{"compound": "InGaZnO4", "space_group": "P2/m, No. 10", "system": "Hf_{In}–v_{Zn} center, Ga and Zn ordered in rows, charge 0, spin 1/2, on the In site with 6 O at a mean 2.19 Å, about C1 symmetry, nucleus: In with 6 O at 2.11 to 2.24 Å, 4.75 Å from the atom with the most spin", "method": "hybrid DFT (HSE06)", "remark": "this charge is never the stable one; the isotropic part lacks core polarization", "Fermi contact hyperfine parameter a of ¹¹⁵In [MHz]": -8.58, "axial component of the ¹¹⁵In hyperfine tensor, (A∥ − a_iso)/2 [MHz]": 0.46}
{"compound": "bixbyite In2O3", "space_group": "Ia-3, No. 206", "system": "Ru_{In}, charge +2, spin 3/2, on the In site with 6 O at a mean 2.18 Å, about S6 symmetry, nucleus: In with 6 O at 2.11 to 2.24 Å, 3.85 Å from the atom with the most spin, mean of 6 alike", "method": "DD-PBE0 on HSE06 geometries", "remark": "the isotropic part lacks core polarization", "Fermi contact hyperfine parameter a of ¹¹⁵In [MHz]": 3.03, "axial component of the ¹¹⁵In hyperfine tensor, (A∥ − a_iso)/2 [MHz]": 0.69}